Simulation summary

Q: What does DFT (r2SCAN) give for BaPd5Pb3 (space group Cmcm)?
A: The crystallographic density Dx is 10.37 g/cm3, the ΔE vs. competing phases is 48 meV/atom, the energy of cohesion is 3.87 eV/atom and the electronic DOS g(EF) is 0.42 per eV per atom.

Q: What does DFT (r2SCAN) give for Ca6GaSiN2 (space group P4/mmm)?
A: The crystallographic density Dx is 2.72 g/cm3, the energy of cohesion is 3.71 eV/atom and the electronic DOS g(EF) is 0.17 per eV per atom.